Computed values

[DFT-r2SCAN] Sn₂Au₆Sr in No. 123: electric field gradient Vzz at Sr = -1.37 ×10²¹ V/m², asymmetry parameter η of the Sr EFG tensor = 0.00, magnitude of e²qQ/h at the Sr site = 10.1 MHz, highest ν_NQR(Sr) = 1.68 MHz, electric field gradient Vzz at Sn = 6.77 ×10²¹ V/m², asymmetry parameter η of the Sn EFG tensor = 0.00